Computed values

| Compound | System | Theory | Remark | Shortest B-Ni distance from the solute [Å] | Shortest B-Si distance from the solute [Å] | Bader charge of the B solute [e] | Voronoi volume of the B solute [Å³] |
|---|---|---|---|---|---|---|---|
| interstitial B at the coincidence interface of Pnma NiSi(010) with two sheets of graphene | most stable site, one solute atom per 1.13 nm², matched at 4:21 surface cells, rotated by 12.6°, graphene strained by 2.4% and 1% | r²SCAN+rVV10 | an idealized interface, with no sites tried inside the graphene | 1.98 | 1.99 | -0.85 | 12.2 |